Within HSE, the Li_Ga–Li_Ga center in beta-gallium oxide (remark: the host may rearrange around Li_Ga–Li_Ga(+1)) is found to have a complex binding energy (Li_Ga^0 + Li_Ga^+ -> (Li_Ga–Li_Ga)^+, > 0 is attractive) of 2.03 eV.

Within r2SCAN with HSE06 band edges, O on P's site in CaCuP (space group P63/mmc) (in the growth that favours it most) is found to have a ΔH_f (E_F = E_VBM + E_g/2) of 3.70 eV.

The (100) surface of Ba2YInSe5 (space group Cmc21) (ending in half a plane of Ba2YInSe5 over Ba2YInSe5, from the bulk band edges) was studied in HSE, where its CBM depth below vacuum equals 3.25 eV.

Within r2SCAN+rVV10, the BiSbS3(001) surface (space group Pnma) (S termination above Sb) is found to have a calculated forbidden gap width at the crystal surface of 1.49 eV.